crystal, case, method, remark, "Co 2p3/2 binding energy (referenced to the Fermi level, calibrated to one measured line) [eV]"
bare (0001)-oriented cobalt surface, "surface Co atom (bonded to 9 Co, and to O of the adsorbate; 0.1 Å above the adsorbate-free surface's top heavy atom; one of 2 alike) beside intact adsorbed tBuCOOH, θ = 1.19 nm⁻²", PBEsol ΔSCF on r2SCAN+rVV10 geometries, "its lab check passed, but had no case like this; its calibration, in a metal, may not carry over; about the mean of a spin-split line", 778.11
bare Ni(111), "Co atom (in C6H5CoO; bonded to 6 C, and to 2 Ni of the surface) of the adsorbed product of the step CoCp(CO)2 → Co(C5H5)(CO)* + CO*, coverage 1.20 per nm²", r2SCAN ΔSCF on r2SCAN+rVV10 geometries, "its lab check passed, but had no case like this; its calibration, in a metal, may not carry over; the product may have lower forms; about the mean of a spin-split line; less sure for a transition metal in a compound", 778.60